Pd3Li (Pm-3m), As substituting for Li, 1 in 8 / revPBE (remark: doubtful: it includes the strain energy of another functional's geometry) / substitution energy 0.16 eV
Ti2HfCN2 (P-3m1), Bi substituting for Ti, 1 in 8 / PBEsol / substitution energy 8.18 eV